## CuScO2 with 10^17.6 calcium dopant atoms per cubic centimetre, synthesized at 1100 °C with the anion share set to 1 and the copper share to 1
VASP (PBEsol with hybrid band edges) results
acceptor level: 0.256 eV

## GeO2 doped to 10^18 cm⁻³ with gallium and grown at 700 °C in 10^0 bar of hydrogen with the anion chemical potential a fraction 0.9 of the way from the anion-poor to the anion-rich limit
VASP (PBEsol with hybrid band edges) results
remark: hydrogen from H2 or its compound with the anion, whichever gives it the lower chemical potential
acceptor level: 0.178 eV